Calculated properties

Formula & Symmetry & Theory & E$_{hull}$ [meV per atom] & E$_{coh}$ [eV/atom] & Volumetric mass density [g/cm³] \\
\hline
La2YAgS5 & Cmc21 & DFT-r2SCAN & 42 & 5.36 & 5.08 \\